{"compound": "free-standing HfO2 slab (parent phase: polar orthorhombic Pca21, orientation: (101), cation layers: 8)", "system": "clean slab at -1.5% equibiaxial strain, polar axis along [001]", "method": "one-shot HSE06 on r²SCAN+rVV10 orbitals and geometries", "remark": "not checked against measurements", "relative energy of the identically strained bulk counterpart (unstrained monoclinic P21/c bulk taken as zero) [meV per cation]": 94.5}
{"compound": "vacuum-separated Hf0.5Zr0.5O2 (111) slab containing 5 cation planes and constructed from the nonpolar orthorhombic structure (space group Pbcn)", "system": "(hkl) in the 4.9 × 5.7 × 5.2 Å cell setting, Hf/Zr ordered in alternate planes, in-plane εxx = εyy = -1.5%, no adsorbates", "method": "r²SCAN on r²SCAN+rVV10 geometries", "remark": "not checked against measurements", "relative energy of the identically strained bulk counterpart (unstrained monoclinic P21/c bulk taken as zero) [meV per cation]": 128.4}